Simulation summary

Q: What does DFT (PBEsol) give for the band of the O-C stretch of CH bonded to two C and O (mixed with the rock of CH3 bonded to C; the higher in wavenumber of 2 such; one mode per cell) at the reacting site after the step O-SiMe3* + [AlMe2(OiPr)]2 → O-Al2Me3(OiPr)2* + SiMe4 (earlier: SiMe3(NMe2) binds at O-H and loses NMe2 as HNMe2) on hydroxylated (101) face of α-cristobalite SiO2 with 4.9 OH nm⁻² present as single silanols (slab model with a cell area of 1.6 nm²) (remark: the product may have lower forms)?
A: The average interatomic distance in the bonds that stretch is 1.448 Å.